Simulation summary

amorphous SiO2 with 4.1 OH per nm², band of the Si-H stretch of SiH3 bonded to O (the lower in wavenumber of 2 such; one mode per cell) at the reacting site after the step O-H* + SiH3(NiPr2) → O-SiH3* + HNiPr2, 1.5 nm² cell; r²SCAN+rVV10 (remark: not checked against measurements; one small patch, and a learned potential made the glass; the product may have lower forms); IR band intensity per simulation cell (electric field along the surface normal) 6.2 km/mol
otherwise H-covered Si(001)-2×1, band of the antisymmetric deformation of CH3 bonded to Ge (2 modes per cell) at the reacting site after the step SiH3CH3(g) → SiH3* + CH3* (at neighbouring atoms of two dimers in one row (bare Ge and bare Ge)), 2.4 nm² cell; PBEsol (remark: not checked against measurements; the product may have lower forms); IR band intensity per simulation cell (electric field along the surface normal) 1.6 km/mol